DFT results

Hf segregant at the Al-terminated Cu(111)/α-Al2O3(0001) coincidence interface, one solute atom per 0.72 nm², matched at 13:4 surface cells, rotated by 13.9°, Al2O3 strained by -4.2% and -4.2% | r2SCAN meta-GGA (remark: not checked against measurements; an idealized interface, with no sites tried inside the Al2O3; the cell's two interfaces act on each other across the thin layer; the fracture surfaces are metastable) | free-surface segregation energy in copper, solute on the Cu fracture surface, referenced to a bulk substitutional site (negative if bound): -0.88 eV
Ga at the Cu/TiN coincidence phase boundary with (111) planes facing each other and Ti-terminated TiN, one solute atom per 0.66 nm², matched at 4:3 surface cells, rotated by 30°, TiN strained by -2.4% and -2.4% | r2SCAN meta-GGA (remark: not checked against measurements; an idealized interface, with no sites tried inside the TiN; the conductor would break within itself first) | free-surface segregation energy in copper, solute on the Cu fracture surface, referenced to a bulk substitutional site (negative if bound): -0.47 eV
Hf at a Σ = 5 (001) twist boundary in fcc Cu, one solute atom per 0.64 nm² | r2SCAN meta-GGA (remark: not checked against measurements; may depend strongly on the coverage) | E(solute at its most stable site on either fracture surface) − E(solute on a substitutional site in bulk Cu): -0.16 eV
P at the coincidence interface of Cu(111) with N-terminated wurtzite AlN(000-1), one solute atom per 0.72 nm², matched at 13:9 surface cells, rotated by 13.9°, AlN strained by -2.2% and -2.2% | r2SCAN meta-GGA (remark: not checked against measurements; an idealized interface, with no sites tried inside the AlN; the cell's two interfaces act on each other across the thin layer; the fracture surfaces are metastable; the conductor would break within itself first; includes a transfer of charge that parted faces wouldn't have) | free-surface segregation energy, solute on the AlN fracture surface, referenced to a substitutional site in bulk copper (negative if bound): -3.55 eV
Ta segregant at the O-terminated Cu(111)/SiO2(0001) coincidence interface (SiO2 as α-quartz), one solute atom per 0.66 nm², matched at 4:1 surface cells, rotated by 0°, SiO2 strained by 2.8% and 2.8% | r2SCAN meta-GGA (remark: not checked against measurements; an idealized interface, with no sites tried inside the SiO2; may depend strongly on the coverage; the conductor would break within itself first; the bare oxygen-rich face may have a lower form) | free-surface segregation energy in copper, solute on the Cu fracture surface, referenced to a bulk substitutional site (negative if bound): -0.85 eV